| Compound | Symmetry | Case | Functional | Remark | Result | expt. |
|---|---|---|---|---|---|---|
| Ta2Nb2MoRuN6 | P-6 | - | LDA | - | density of electronic states g(E) within roughly 0.4 eV on either side of the Fermi level 0.557 states/eV per atom | - |
| spinel MgTi2O4 | - | (001) in-plane biaxial strain of +2%, no out-of-plane cell relaxation | r²SCAN | - | density of electronic states g(E) within roughly 0.4 eV on either side of the Fermi level 0.453 states/eV per atom; spin polarisation near the Fermi level 84.53 %; maximum site-projected spin moment 0.844 μB; E_strain 9.688 meV/atom; mean in-plane stress (negative in compression) 7.301 GPa | - |
| intermetallic CaMg4Y | No. 187 | biaxial ε_∥ = -0.8%, (0001) plane | r²SCAN | - | density of electronic states g(E) within roughly 0.4 eV on either side of the Fermi level 0.716 states/eV per atom | - |
| niobium titanium oxide (NbTi3O8) | No. 25 | (100) in-plane biaxial strain of +4.5%, no out-of-plane cell relaxation | GGA-PBEsol | - | density of electronic states g(E) within roughly 0.4 eV on either side of the Fermi level 0.556 states/eV per atom; E_strain 54.33 meV/atom; mean in-plane stress (negative in compression) 10.38 GPa | - |
| intermetallic IrNi2Cu | No. 123 | - | GGA-PBEsol | - | density of electronic states g(E) within roughly 0.4 eV on either side of the Fermi level 1.529 states/eV per atom; spin polarisation near the Fermi level -20.81 %; maximum site-projected spin moment 0.437 μB | - |
| TaVNbCN2 | Amm2 | +3% biaxial strain in the (010) plane, other dimensions held | LDA | - | density of electronic states g(E) within roughly 0.4 eV on either side of the Fermi level 0.319 states/eV per atom | - |
| corundum-type V2O3 | R-3c | spins alternating (10-10) planes | WC | - | density of electronic states g(E) within roughly 0.4 eV on either side of the Fermi level 0.663 states/eV per atom; maximum site-projected spin moment 1.199 μB | V2O3 (R-3c): ordered moment 1.2 μB (for V) |
| magnesium copper oxide (MgCu2O3) | No. 99 | - | LDA | doubtful | density of electronic states g(E) within roughly 0.4 eV on either side of the Fermi level 0.309 states/eV per atom | - |
| intermetallic Mn2FeCoNi12 | No. 139 | - | GGA-PBE | - | density of electronic states g(E) within roughly 0.4 eV on either side of the Fermi level 0.980 states/eV per atom; spin polarisation near the Fermi level -39.93 %; maximum site-projected spin moment 3.334 μB | - |
| vanadium cobalt nickel silicide (V2CoNiSi8) | No. 160 | (0001) in-plane biaxial strain of +2%, no out-of-plane cell relaxation | GGA-PBEsol | - | density of electronic states g(E) within roughly 0.4 eV on either side of the Fermi level 0.489 states/eV per atom | - |
| cobalt nickel silicide (CoNiSi4) | No. 12 | [010], [001] shear strain component = +4.5% | GGA-PBE | - | density of electronic states g(E) within roughly 0.4 eV on either side of the Fermi level 0.204 states/eV per atom; E_strain 6.750 meV/atom; tangential stress 3.622 GPa | - |
| Sc3AlB2N6 | Amm2 | on the lattice of Ga3AlB2N6 | rev-vdW-DF2 | doubtful | density of electronic states g(E) within roughly 0.4 eV on either side of the Fermi level 0.125 states/eV per atom | - |
| tantalum niobium nitride (Ta2NbN3) | No. 143 | uniaxial strain ∥ [11-20]: -1.6% | r²SCAN | doubtful: the average over energy may be far from the value at the Fermi level itself, and can even change the other way | density of electronic states g(E) within roughly 0.4 eV on either side of the Fermi level 0.110 states/eV per atom | - |
| Co3S4 | Fd-3m | +2% biaxial strain in the (001) plane | WC | - | density of electronic states g(E) within roughly 0.4 eV on either side of the Fermi level 0.633 states/eV per atom; E_strain 7.224 meV/atom; mean in-plane stress (negative in compression) 4.107 GPa | - |
| mawbyite (H2PbFe2As2O10) | - | - | LDA | - | density of electronic states g(E) within roughly 0.4 eV on either side of the Fermi level 0.382 states/eV per atom; spin polarisation near the Fermi level -74.33 %; maximum site-projected spin moment 2.566 μB | - |
| intermetallic WPt6Al6 | No. 8 | biaxial ε_∥ = -2%, (001) plane | GGA-PBEsol | - | density of electronic states g(E) within roughly 0.4 eV on either side of the Fermi level 0.421 states/eV per atom; E_strain 8.756 meV/atom; mean in-plane stress (negative in compression) -2.999 GPa | - |